SiO2 (amorphous, 4.1 surface OH per nm²), C atom (in C12H34N4Zr; bonded to 3 H and N; one of 4 alike) of reacted Zr(NEtMe)4 (turned into C12H34N4Zr (with H2 from the slab, on O)), coverage 0.69 per nm² / HSE06 ΔSCF on r²SCAN+rVV10 geometries (remark: not checked against measurements; one small patch, and a learned potential made the glass; the surface is metastable, as it has a lower form; other products may be lower) / core-level C 1s binding-energy shift (relative to C bonded to 3 H and N in gaseous Zr(NEtMe)4, a mean over 4 such atoms) 0.74 eV